Calculated properties

Compound & Space group & Case & Functional & Remark & Result \\
\hline
Sc4Rh2Ga(0001) surface & R-3m, no. 166 & d_slab = 21.8 Å & GGA-PBEsol & - & DOS within ~0.2 eV of E_F 0.623 states/eV per atom \\
Ni3Au2CuSn6(10-10) surface & P-31m, no. 162 & d_slab = 12.2 Å & HSE06 hybrid DFT & - & DOS within ~0.2 eV of E_F 0.397 states/eV per atom \\
NpS2(001) surface & P4/nmm, no. 129 & d_slab = 14.9 Å & PBEsol+SOC & - & DOS within ~0.2 eV of E_F 1.796 states/eV per atom; largest local magnetic moment (spin contribution) 3.157 μB; max. abs. orbital moment on a single atom 2.630 μB \\
Cu2Al3 & P-3m1 & - & GGA-PBEsol & - & DOS within ~0.2 eV of E_F 0.258 states/eV per atom \\
MgY2Au & - & (110)-oriented film, t ≈ 8 Å, outermost Au atoms replaced with Cu & GGA-PBEsol & doubtful & DOS within ~0.2 eV of E_F 1.077 states/eV per atom \\
Sr2Ca2In2N & I41/amd & (110) surface, 3.6 Å film & GGA-PBEsol & - & DOS within ~0.2 eV of E_F 0.773 states/eV per atom \\
RuRh2Pt(100) surface & I4/mmm, no. 139 & d_slab = 9.5 Å & HSE06 hybrid DFT & - & DOS within ~0.2 eV of E_F 0.923 states/eV per atom \\
PtNb2Te6 & C2/m, no. 12 & two-dimensional crystal, 2 ML & r²SCAN+rVV10 & - & DOS within ~0.2 eV of E_F 0.244 states/eV per atom \\
Ti2MoGe2(100) surface & P4/mbm, no. 127 & d_slab = 13.2 Å & r²SCAN+SOC & - & DOS within ~0.2 eV of E_F 0.677 states/eV per atom \\
Ca3Mg2In2(010) surface & Immm, no. 71 & d_slab = 10.0 Å & mBEEF & - & DOS within ~0.2 eV of E_F 0.788 states/eV per atom \\
LaAg2Al2 & I4/mmm & - & GGA-PBEsol & - & DOS within ~0.2 eV of E_F 0.640 states/eV per atom; G_Hill 30.92 GPa; E_VRH 82.66 GPa; c11 129.6 GPa; c12 45.60 GPa; c13 74.41 GPa \\
ZrNbNiSi2 & C2/m & (100) surface, 8.7 Å film & optB88-vdW & - & DOS within ~0.2 eV of E_F 0.761 states/eV per atom \\